Computed values

(010)-oriented monoclinic Bi2O2Se3Sr2 surface (space group C2/m), 4.1 Å slab
functional: hybrid DFT (HSE06)
calculated smallest direct gap: 3.080 eV

cubic SnTi3 (space group Pm-3m)
functional: DFT (r2SCAN)
density of states within about 0.4 eV of the Fermi level: 1.351 states/eV per atom

LiIrPb2O6 (space group R3), Ga substituting for Pb (site 2 of 2), 1 in 8
functional: DFT (r2SCAN)
density of states within about 0.4 eV of the Fermi level: 0.375 states/eV per atom

SrAg2Te2 (space group P-3m1), (11-20) surface, 6.9 Å film
functional: SevenNet-l3i5 (machine-learned potential)
surface energy: 0.3 J/m2

hexagonal Ba2CuPtSb2 (space group P-6m2), neutral C interstitial defect (C_i), 24-atom supercell, elemental reference states
functional: hybrid DFT (HSE06)
remark: doubtful: it includes the strain energy of another functional's geometry
formation energy: 3.5 eV

orthorhombic Cd5Hg2S6Se (space group Imm2), neutral Cd monovacancy (V_Cd) (site 3 of 5), 28-atom supercell, elemental reference states
functional: DFT (r2SCAN)
formation energy: 4.5 eV

BaAg2GaGe, (100) film, about 9 Å thick (on the ordered crystal's own axes), with Cu for the outermost Ag
functional: AM05
work function: 2.3 eV

tetragonal Ni2TaV5 (space group P-4m2)
functional: PET-OMat-S (machine-learned potential)
bulk modulus: 182 GPa

Cd5HgS4Se2 (space group P3m1), neutral S vacancy (site 4 of 4), 36-atom cell, from the pure elements
functional: hybrid DFT (HSE06)
remark: doubtful: it includes the strain energy of another functional's geometry
formation energy: 3.1 eV

monoclinic BiGe2Te3Y6 (space group C2/m), neutral Y monovacancy (V_Y) (next to 3 Ge and 3 Te), periodic cell with 36 atoms
functional: DFT (r2SCAN)
mean outward shift of the defect site's first shell of neighbours: 0.057 Å
largest shift of a host atom: 0.073 Å

(110)-oriented tetragonal AgCuLa2 surface (space group P4/mmm), 10.5 Å slab
functional: hybrid DFT (HSE06)
work function: 2.9 eV

cubic AlBa2BiO6 (space group Fm-3m)
functional: hybrid DFT (HSE06)
formation energy: -2.3 eV/atom

monoclinic CHf6Ni2O (space group C2/m)
functional: DFT (PBEsol)
bulk modulus: 175 GPa

W2GeSi3 (space group Immm)
functional: hybrid DFT (HSE06)
calculated band gap: 0.0 eV

tetragonal Fe3O4 (space group I4_1/amd)
functional: HSE12
largest spin moment on one atom: 4.084 μB
observed: Fe3O4 (Fd-3m): ordered moment = 3.6 μB (single crystal, for Fe, 298 K, B (octahedral) site, possibly 1.2% Ti, room temperature uncertain)

orthorhombic GeNiO4Zn (space group Cmcm), S dopant on an O site (S_O) (2-fold site), site fraction 1/16
functional: hybrid DFT (HSE06)
remark: not the ground state
calculated widest gap near the Fermi level: 2.820 eV
calculated gap between filled and empty levels: 2.820 eV
net spin moment of the cell: 8 μB
largest spin moment on one atom: 1.760 μB